Formula & System & Method & Remark & Result \\
\hline
gaseous Al(CF3)3⁺ & doublet, in loosely held pieces, cation of: tris(trifluoromethyl)aluminium & ωB97X-D3(BJ) & - & shortest Al-C distance 2.138 Å \\
gaseous AlCpH⁻ & singlet, rearranged, anion of: (cyclopentadienyl)hydridoaluminium & ωB97X-D3(BJ) & - & shortest Al-C distance 2.436 Å; shortest Al-H distance 1.739 Å \\
gaseous AlMe3⁺ & doublet, cation of: trimethylaluminium (TMA) & ωB97X-D3(BJ) & - & shortest Al-C distance (center to ligand) 1.916 Å; longest Al-C distance (center to ligand) 2.276 Å; smallest C-Al-C angle 104 degrees; largest C-Al-C angle 152 degrees \\
gaseous Al(allyl)3 & - & PBE0-D3(BJ) & - & shortest Al-C distance (centre to ligand) 1.982 Å; longest Al-C distance (centre to ligand) 3.829 Å; intrinsic atomic orbital charge on the central Al 1.07 e; Bader charge on the central Al 2.28 e \\
gaseous AlMe(iPr) & name: isopropyl(methyl)aluminium & ωB97X-D3(BJ) & - & shortest Al-C distance (center to ligand) 1.971 Å; longest Al-C distance (center to ligand) 1.988 Å; C-Al-C angle 116 degrees \\
gaseous Al(C5Me5)Me⁺ & singlet, cation of: methyl(pentamethylcyclopentadienyl)aluminium & ωB97X-D3(BJ) & - & shortest Al-C distance (center to ligand) 1.915 Å; longest Al-C distance (center to ligand) 2.110 Å; C-Al-C5Me5 angle 180 degrees \\
gaseous AlMe2(CH2tBu)⁻ & doublet, anion of: dimethyl(neopentyl)aluminium & ωB97X-D3(BJ) & the ion is at best metastable & shortest Al-C distance (center to ligand) 2.018 Å; longest Al-C distance (center to ligand) 2.031 Å; smallest C-Al-C angle 106 degrees; largest C-Al-C angle 111 degrees \\
gaseous AlMe2Cl(C2H4) & - & PBE0-D3(BJ) & - & shortest Al-C distance (centre to ligand) 1.954 Å; longest Al-C distance (centre to ligand) 2.590 Å; Al-Cl distance (centre to ligand) 2.144 Å; intrinsic atomic orbital charge on the central Al 1.06 e; Bader charge on the central Al 2.33 e \\
gaseous AlMe3(SMe2)⁻ & doublet, in loosely held pieces, anion of: (dimethyl sulfide)trimethylaluminium & ωB97X-D3(BJ) & - & shortest Al-C distance 2.003 Å; Al-S distance 2.311 Å \\
gaseous AlMe2(iBu)⁺ & doublet, cation of: isobutyldimethylaluminium & ωB97X-D3(BJ) & - & shortest Al-C distance (center to ligand) 1.921 Å; longest Al-C distance (center to ligand) 2.215 Å; smallest C-Al-C angle 108 degrees; largest C-Al-C angle 142 degrees \\